With DFT (PBE), we obtain for the (110) surface of half-Heusler MnCoSb [F-43m] (4.1 Å film) an E_surf of 1.3 J/m².

Calculations on a (1 1 0) slab of TiTaGe2Si2 [F222, #22] (4.2 Å thick film) with PET-OMat-S (machine-learned potential) yield an E_surf of 1.2 J/m².

Calculations on a sheet of NbSe2 [P63/mmc] (4 layers) with DFT (LDA) yield a D(E) averaged from about 0.2 eV below to about 0.2 eV above E_F of 0.912 states/eV per atom.

Calculations on a Pb_{Cd} center in LiCdC12 [P6/mmm, #191] (1 out of 4) with DFT (PBEsol) (remark: doubtful) yield an avg. dopant–NN distance (12 neighbors) of 3.551 angstrom.